According to r2SCAN+rVV10, benzene adsorbed on bare W(110) (intact molecule, surface coverage 0.88 nm^-2) has a distortion energy of the surface on adsorption of 0.28 eV, a molecular deformation energy on adsorption of 1.89 eV, an interaction energy (E_int) of the distorted fragments, adsorbate and surface of -5.10 eV and a nonlocal dispersion component of E_ads of -0.69 eV.
At the B2GP-PLYP-D3(BJ)//ωB97X-D3(BJ) level, the gas-phase DEA pathway of AlH2(SH) with AlH2⁻ as the ionic fragment and SH as the neutral fragment (remark: not checked against measurements) shows a thermochemical threshold at 0 K of 3.14 eV.
At the r2SCAN with HSE06 band edges level, H substituting for O (H_O) in body-centered tetragonal niobium dioxide (I4_1/a) (16f Wyckoff site, 3 Nb neighbours, mean distance 2.04 Å) (remark: a further charge may be stable; this method missed its lab check) shows a q_min (lowest stable charge state) of 0.00 e.
At the HSE06-D3(BJ)//r2SCAN+rVV10 level, the reaction Al* + 3 F* + CH4(g) → Al vacancy + AlF2(CH3)(g) + HF(g) at a top Al atom (originally bonded to 3 O and 3 F) on fluorinated α-Al2O3 (0001) surface with an F coverage of 15.3 nm⁻² (surface area of 1.37 nm² per cell) (remark: r2SCAN+rVV10 missed its lab check on which materials etch) shows a ΔE_rxn per atom removed (overall reaction) of 6.23 eV.
According to r2SCAN+rVV10, octafluorocyclobutane adsorbed on bare monoclinic ZrO2(-111) (intact molecule, surface coverage 0.75 nm^-2) has an adsorbate net charge from Bader analysis of -0.04 e and an adsorption-induced vacuum level shift of -0.32 eV.
At the r2SCAN ΔSCF level, a Ga atom (neighbours O at 1.82, 1.84, 1.85 and 1.86 Å; nearest metal Zn at 2.72 Å) in amorphous InGaZnO4 of low density (5.53 g/cm³) (defect-free, quenched sample 2) (remark: not checked against measurements; a learned potential made the glass) shows a Ga 2p binding energy relative to the average for gallium in the defect-free film of 0.03 eV.
At the HSE06 ΔSCF on r2SCAN geometries level, the O-Ti pair (O_i–Ti_Hf) in baddeleyite-type hafnium dioxide (charge 0, on the O site with 3 Hf at 2.04 to 2.14 Å, atom: O with 1 O at 1.49 Å and 2 Hf at 2.16 to 2.17 Å, part of the defect) (remark: such values missed their lab check) shows an O 1s XPS chemical shift vs. the mean of all oxygen sites in the defect-free crystal of 1.99 eV.
According to RPBE//rev-vdW-DF2, CHCHO/Cu(111) (remark: the same calculation in rev-vdW-DF2 missed its lab check) has a formation energy taking CH4(g), H2O(g) and H2(g) as reference states of 4.10 eV.
According to DFT (LDA), Lu-doped layered hexagonal GaN (8.33% of cation sites, layers held flat) (wz (0001) in-plane lattice, ε_∥ = +2%, 1 SQS, Ga44Lu4N48) (remark: not checked against measurements) has an energy difference from the wurtzite film, E − E_film(wurtzite) of 414.2 meV per formula unit.
At the PBEsol ΔSCF on r2SCAN+rVV10 geometries level, a C atom (in a molecule with no bond to the surface; bonded to O and 2 C; one of 2 alike) of intact adsorbed hexafluoroacetylacetone (enol) on α-cristobalite SiO2(101) surface with 4.9 single silanol groups per nm² (θ = 0.61 nm⁻²) (remark: not checked against measurements; less sure, as electrons probably drifted into a level that the hole pulls down) shows a C 1s BE shift from the C site in an isolated Hhfac molecule coordinated to O and 2 C (adjacent non-hydrogen atoms at 1.31, 1.36 and 1.52 Å) of -0.15 eV.
At the DFT-HSE06 level, Ru substituting for Ba (Ru_Ba) in tetragonal perovskite barium titanium oxide (remark: the perfect host is probably unstable at 0 K; less sure for a partly filled d or f shell; the carriers may be the host's own; a charge may not be stable; the host's gap is unsure) shows a charge-state transition level (5+/4+) referenced to the VBM of 0.62 eV and a charge-state transition level (5+/4+) under the CBM of 2.74 eV.
According to rev-vdW-DF2, the reaction HCl* + O* → OH* + Cl* on Ni/Si-terminated NiSi(111) precovered with 10.4 O per nm² (in-plane cell area 1.16 nm²) (remark: the layer has a lower arrangement that the search missed; the surface itself rearranges; the layer rearranges into a higher form than its reference, and a lower one may exist; the search may have missed a lower arrangement of the layer; may include a further rebuilding of the surface) has a length of the breaking Cl-H bond in the transition state of 1.44 Å, a H–O distance in the transition state, forming bond of 1.44 Å, a magnitude of the imaginary frequency at the transition state in the rigid-slab approximation of 138 cm^-1 and a q_Bader(ads) at the TS of -1.54 e.